With r2SCAN with HSE06 band edges, we obtain for a magnesium-for-yttrium substitution (MgY) in yttrium cobaltite (space group Pnma) (remark: further charges may be stable) an acceptor level (0/-1) above E_v of 0.32 eV and an acceptor level (0/-1) below E_c of 2.85 eV. With r2SCAN with HSE06 band edges, we obtain for an interstitial hydrogen atom (H_{i}) in ordered Sr0.8Ca0.2O (space group I4/m) a transition level (+1/-1) above E_v of 3.36 eV and a transition level (+1/-1) below E_c of 1.53 eV.